First-principles data

Ag₃Cu₃Sn₂ (No. 160) / GGA-PBE / crystallographic density D_x 9.037 g/cm3 / average nearest-neighbor distance 2.707 angstrom / a 4.596 angstrom / lattice parameter c 22.65 angstrom / mean first-shell distance ⟨R⟩ for the Ag site 2.990 angstrom
metacinnabar (HgS) / GGA-PBEsol / crystallographic density D_x 7.582 g/cm3 / a 5.885 angstrom; vs experiment: density 7.7 g/cm³ (metacinnabar (α', cubic)), a = 5.851 Å (zinc blende, 298 K)
ordered Hf₀.₅Zr₀.₅Si (No. 14) / GGA-PBEsol / crystallographic density D_x 7.969 g/cm3 / average nearest-neighbor distance 2.576 angstrom / a 6.452 angstrom / unit-cell edge length b 6.883 angstrom / lattice parameter c 6.452 angstrom / β (conventional cell) 108.6 deg
As₂Ga₃P (No. 156) / GGA-PBEsol / crystallographic density D_x 4.955 g/cm3 / average nearest-neighbor distance 2.400 angstrom / a 3.950 angstrom / lattice parameter c 9.673 angstrom / average distance from the Ga site to its 4 nearest neighbors 2.419 angstrom
Sc3AlN4 (Pm) / GGA-PBE / crystallographic density D_x 3.534 g/cm3 / average nearest-neighbor distance 2.042 angstrom / a 4.524 angstrom / unit-cell edge length b 3.579 angstrom / lattice parameter c 6.322 angstrom / β (conventional cell) 90.04 deg
ordered InGa₀.₅Al₀.₅Se₃ (No. 187) / GGA-PBEsol / crystallographic density D_x 5.471 g/cm3 / average nearest-neighbor distance 2.565 angstrom / a 4.171 angstrom / lattice parameter c 16.12 angstrom / mean first-shell distance ⟨R⟩ for the Se site 2.602 angstrom
GeHfO₈SiSn (No. 119) / DFT-LDA / crystallographic density D_x 6.697 g/cm3 / average nearest-neighbor distance 1.751 angstrom / a 6.514 angstrom / lattice parameter c 6.146 angstrom / average distance from the Sn site to its 8 nearest neighbors 2.187 angstrom
OSSn (No. 198) / GGA-PBEsol / crystallographic density D_x 5.892 g/cm3 / average nearest-neighbor distance 2.296 angstrom / a 5.729 angstrom / average distance from the Sn site to its 3 nearest neighbors 2.116 angstrom; vs experiment: OSSn (phase not stated): density 5.31 g/cm³ (experimental, not X-ray)
Co₂Ni (No. 140) / GGA-PBEsol / crystallographic density D_x 8.816 g/cm3 / average nearest-neighbor distance 2.243 angstrom / a 5.460 angstrom / lattice parameter c 4.463 angstrom / average distance from the Ni site to its 10 nearest neighbors 2.343 angstrom
zinc-blende CdS (No. 216), -1% equibiaxial strain in (001) / GGA-PBEsol / crystallographic density D_x 4.902 g/cm3 / average nearest-neighbor distance 2.515 angstrom / shortest bond length from S to its first coordination sphere 2.515 angstrom / maximum first-shell S–neighbour separation r_max 2.515 angstrom / relative change in the (001) interplanar spacing 1.462 %; vs experiment: unstrained CdS (cubic, F-43m): density 4.82 g/cm³
Li₃NbNi₄O₈ (No. 12), ↑↓↑↓ spin stacking of (010) planes / GGA-PBE / crystallographic density D_x 5.279 g/cm3 / average nearest-neighbor distance 2.041 angstrom
BiCl₃ (No. 221), +2% equibiaxial strain in (001) / GGA-PBEsol / crystallographic density D_x 3.256 g/cm3 / average nearest-neighbor distance 2.709 angstrom / shortest bond length from Cl to its first coordination sphere 2.679 angstrom / maximum first-shell Cl–neighbour separation r_max 2.739 angstrom / relative change in the (001) interplanar spacing -0.240 %; vs experiment: unstrained BiCl3 (Pna21): density 4.75 g/cm³ (printed as specific gravity)